| compound | space group | functional | result |
|---|---|---|---|
| Cu<sub>4</sub>In<sub>2</sub>MgZn | P4/mmm | r2SCAN meta-GGA | mean Bader basin volume (Mg) 5.7 Å³; mean Bader basin volume (Cu) 15.8 Å³; mean Bader basin volume (Zn) 13.4 Å³; mean Bader basin volume (In) 19.2 Å³ |
| Sc4Cu3Al | P4/mmm | r2SCAN meta-GGA | mean Bader basin volume (Sc) 11.9 Å³; mean Bader basin volume (Cu) 22.7 Å³; mean Bader basin volume (Al) 25.9 Å³ |